Task: estimate the rev-vdW-DF2 result for Si(ads) on the Ru (10-10) facet (lowest-energy site at a coverage of 1.4 Si/nm²).
Answer: wavenumber ν̃ of the lowest of three localised silicon vibrations in a static lattice 145 cm^-1, second lowest of the three Si normal-mode frequencies in a rigid host 230 cm^-1 and largest of the three silicon vibration frequencies in the rigid-lattice approximation 309 cm^-1

Q: What does rev-vdW-DF2 give for atomic Si on the stepped Ir(211) surface (lowest-energy site at a coverage of 1.4 Si/nm²)?
A: The wavenumber ν̃ of the lowest of three localised silicon vibrations in a static lattice is 218 cm^-1, the second lowest of the three Si normal-mode frequencies in a rigid host is 239 cm^-1 and the largest of the three silicon vibration frequencies in the rigid-lattice approximation is 295 cm^-1.

Q: What does rev-vdW-DF2 give for the activated complex for silicon diffusion into the aluminum-terminated (110) face of Al3Ta (1.4 Si atoms/nm², between its most stable site on the surface and that 2.15 to 5 Å deep) (remark: the saddle leads to a state with a displaced host atom)?
A: The frequency ν of the softer of the two Si vibrations perpendicular to the diffusion path, host held fixed is 346 cm^-1 and the upper transverse-mode frequency of silicon in the rigid-lattice approximation is 394 cm^-1.

Q: What does rev-vdW-DF2 give for interstitially dissolved Si in the subsurface region of Al3Sc(111) terminated by Al and Sc (1.1 Si nm⁻², minimum-energy subsurface site no deeper than 2.15 Å) (remark: metastable, as a structure with a displaced host atom lies lower)?
A: The wavenumber ν̃ of the lowest of three localised silicon vibrations in a static lattice is 189 cm^-1, the second lowest of the three Si normal-mode frequencies in a rigid host is 190 cm^-1 and the largest of the three silicon vibration frequencies in the rigid-lattice approximation is 204 cm^-1.

Q: What does rev-vdW-DF2 give for atomic Si on the Al-terminated θ-CuAl2(001) surface (lowest-energy site at a coverage of 1.4 Si/nm²)?
A: The wavenumber ν̃ of the lowest of three localised silicon vibrations in a static lattice is 203 cm^-1, the second lowest of the three Si normal-mode frequencies in a rigid host is 205 cm^-1 and the largest of the three silicon vibration frequencies in the rigid-lattice approximation is 239 cm^-1.